the reaction Si3H8* → SiH3SiH2SiH2* + H* on Si-terminated Mo3Si(110) precovered with 3.7 PF3 per nm² (1.35 nm² cell) was studied in harmonic transition-state theory on optB88-vdW//rev-vdW-DF2 (remark: the same calculation in rev-vdW-DF2 missed its lab check on clean surfaces' barriers; the layer rearranges into a higher form than its reference, and a lower one may exist), where its log10 of the forward rate constant in s⁻¹ (200 °C) equals 12.3, its log10 of the forward rate constant in s⁻¹ (300 °C) equals 12.5, its log10 of the forward rate constant in s⁻¹ (400 °C) equals 12.6, its log10 of the backward rate constant in s⁻¹ (300 °C, per site at unit coverages) equals 10.2 and its log10 of the reaction probability per collision from the gas (300 °C, if the layer doesn't block it) equals 0.0.